First-principles data

According to r²SCAN, scheelite lutetium niobate (I4₁/a, no. 88) has a directional harmonic mean hole mass ⟨1/mh*⟩⁻¹ of 2.060 mₑ and an ω_max(Γ) of the simulation cell of 798.9 cm^-1.
At the PBEsol level, monoclinic Mg₂ZrO₄ (C2/m, no. 12) shows a lowest zone-centre optic mode frequency (negative when imaginary) of 153.2 cm^-1, a mean clamped-ion dielectric constant of 3.514, a Tr(κL)/3 at 300 K of 12.65 W m-1 K-1, a mean phonon thermal conductivity κph at 300 K, excluding phonon-isotope scattering of 12.80 W m-1 K-1 and an isotropically averaged refractive index n(λ → ∞) of 1.875.
At the r²SCAN level, tetragonal Rb₂HgGeSe₄ (I4̄2m, no. 121) shows an E_f of -0.8 eV atom⁻¹.
At the HSE06 level, Cs2Mg2PAs (P4mm) shows a me* of 0.40 mₑ.
According to PBEsol, Sc3Au2Cu (P4/mmm) has a N(E) within ~0.2 eV of EF of 0.746 states/eV per atom, a shear modulus (VRH average) of 41.31 GPa, an E_Hill of 110.2 GPa, a C11 of 143.3 GPa, a C12 of 95.02 GPa and a C13 of 91.08 GPa.
At the r²SCAN+D3(BJ) level, CsNO2 (Imm2) (remark: doubtful) shows a directional harmonic mean hole mass ⟨1/mh*⟩⁻¹ of 2.892 mₑ.
According to GFN1-xTB (tight binding), monoclinic Pb₃CdTe₄ (C2/m, no. 12) has a bulk modulus of 73 GPa.
At the LDA level, hexagonal AgCu₂Sn₂ (P6̄m2, no. 187) (on the lattice of PdCu2Sn2) shows a N(E) within ~0.2 eV of EF of 0.367 states/eV per atom.
According to PET-OMat-S (machine-learned potential), tetragonal V₄CrNi (P4/mmm, no. 123) has a bulk modulus of 187 GPa.
At the r²SCAN level, triclinic KB₃S₅ (P1, no. 1) shows a volume per atom of 21 Å3/atom.
At the PBEsol+DMFT level, tetragonal HfTiLi (P4/nmm, no. 129) shows a largest local d moment surviving at long times in the paramagnet of 0.199 μB, a largest instantaneous d-electron local moment of 1.648 μB and a ratio of the quasiparticle effective mass to the band mass of 1.105.
According to LDA, orthorhombic Zr₂Fe₂Al (Immm, no. 71) (+1.5% uniaxial strain along [100]) has a theoretical bandgap energy of 0.0 eV.
According to r²SCAN, tetragonal LiBSe₂ (I4̄2d, no. 122) (at 1.5 GPa) has a static relative permittivity of 8.
According to rev-vdW-DF2, trigonal HfTiS₄ (P3̄m1, no. 164) (+1.2% biaxial strain in the (0001) plane) has an energy relative to the unstrained structure of 2.927 meV per atom and an average in-plane stress (tensile positive) of 1.911 GPa.
According to r²SCAN, α-magnesium sesquicarbide (remark: without LO-TO splitting) has a maximum zone-center phonon frequency (no LO-TO splitting) of 1753 cm^-1.
According to MS0, rock-salt zirconium monosulfide has a N(E) within ~0.2 eV of EF of 0.648 states/eV per atom and a ⟨vF⟩ of 8.323 10⁵ m/s.